Simulation summary

compound & symmetry & case & theory & remark & O 1s BE shift referenced to the same crystallographic site in the pristine host [eV] & ΔEB(O 1s) relative to the perfect-crystal O site average [eV] & initial-state O 1s binding-energy shift with respect to the corresponding site in the pristine crystal [eV] & screening contribution to the O 1s binding-energy shift with respect to the corresponding site in the pristine crystal [eV] \\
\hline
indium gallium zinc oxide (InGaZnO4) & P2/m, #10 & Ga self-interstitial, Ga and Zn ordered in rows, charge +3, atom: O with 1 Zn at 1.91 Å, 1 Ga at 2.00 Å and 2 In at 2.20 to 2.26 Å, 1.9 Å from the defect & r2SCAN ΔSCF & such values missed their lab check; metastable, as the same atoms form a lower defect & 1.23 & 1.00 & 1.28 & -0.05 \\